{"compound": "α-Al2O3", "space_group": "R-3c", "system": "Cl on O's site next to Cl on O's site, charge 0, atom: Al with 4 O at 1.78 to 1.93 Å and 2 Cl at 2.28 to 2.30 Å, 2.3 Å from the defect", "method": "r²SCAN ΔSCF", "remark": "such values missed their lab check, which had only other elements; less sure, as charge may have moved towards the hole", "core-level Al 2p binding-energy shift (relative to the perfect crystal) [eV]": 0.18, "final-state (screening) part of the Al 2p shift (relative to the perfect crystal) [eV]": -0.16}
{"compound": "w-aluminum nitride", "system": "complex of the N vacancy and a Ga-on-Al substitution, charge +1, atom: Al with 3 N at 1.86 to 1.87 Å, 2.0 Å from the defect", "method": "r²SCAN ΔSCF", "remark": "such values missed their lab check, which had only other elements", "core-level Al 2p binding-energy shift (relative to the perfect crystal) [eV]": 0.79, "initial-state part of the Al 2p shift (relative to the perfect crystal) [eV]": 1.16, "final-state (screening) part of the Al 2p shift (relative to the perfect crystal) [eV]": -0.37}